AcCo2As2 (I4/mmm) | r2SCAN | density 8.86 g/cm³ | energy above competing phases 92 meV/atom | cohesive energy 4.45 eV/atom | states at Fermi level 0.68 per eV per atom
Mg₃Cu₂Sb₃ (Imm2, #44) | r2SCAN | density 5.49 g/cm³ | energy above competing phases 18 meV/atom | cohesive energy 2.91 eV/atom | states at Fermi level 0.26 per eV per atom
Ac₂BiI₂ (P3̄m1, #164) | vdW-DF-cx | density 7.14 g/cm³ | energy above competing phases 15 meV/atom | states at Fermi level 0.36 per eV per atom
Cs₂PtAs₂ (Cmcm, #63) | r²SCAN+rVV10 | density 6.12 g/cm³ | energy above competing phases -22 meV/atom | cohesive energy 3.41 eV/atom
YAsO₃ (P2₁/c, #14) | r²SCAN+rVV10 | density 4.87 g/cm³ | energy above competing phases 32 meV/atom | cohesive energy 5.87 eV/atom
LuNiSi₃ (I4mm, #107) | r2SCAN | density 6.94 g/cm³ | energy above competing phases 139 meV/atom | cohesive energy 5.13 eV/atom | states at Fermi level 0.23 per eV per atom
Na₂DyCl₅ (P2₁/c, #14) | r²SCAN+rVV10 | density 3.02 g/cm³
CsCl-type RhIn | r2SCAN | density 10.99 g/cm³ | energy above competing phases -149 meV/atom | cohesive energy 4.44 eV/atom | states at Fermi level 0.64 per eV per atom
Cd₂P₃Cl (C2/c, #15) | r²SCAN+rVV10 | density 4.40 g/cm³ | energy above competing phases -8 meV/atom | cohesive energy 2.93 eV/atom
LaNiGe₂ (Cmcm, #63) | r2SCAN | density 7.36 g/cm³ | energy above competing phases -47 meV/atom | cohesive energy 4.90 eV/atom | states at Fermi level 0.45 per eV per atom
Zr₃Nb₂Si₃ (P6₃/mcm, #193) | r2SCAN | density 6.29 g/cm³ | energy above competing phases 16 meV/atom | cohesive energy 6.35 eV/atom | states at Fermi level 0.54 per eV per atom
TlGaF₄ (Cmcm, #63) | r²SCAN+rVV10 | density 6.79 g/cm³ | energy above competing phases 7 meV/atom | cohesive energy 4.15 eV/atom
NaW2P3 (P63/mmc), no spin | PBE | density 7.99 g/cm³ | cohesive energy 5.15 eV/atom | states at Fermi level 0.38 per eV per atom
Al2CO (Pna21) | r2SCAN | density 3.06 g/cm³ | energy above competing phases 81 meV/atom | cohesive energy 5.84 eV/atom [experiment: Al2CO (wurtzite, P63mc): density 3.09 g/cm³ (X-ray density)]
baddeleyite-type scandium oxyfluoride | r2SCAN | density 3.88 g/cm³ | energy above competing phases -28 meV/atom | cohesive energy 6.64 eV/atom
FGT (P6₃/mmc, #194) | r²SCAN+rVV10 | density 7.05 g/cm³ | energy above competing phases 16 meV/atom | cohesive energy 4.05 eV/atom | states at Fermi level 0.38 per eV per atom [experiment: density 7.3 g/cm³ (hexagonal, calculated from X-ray cell)]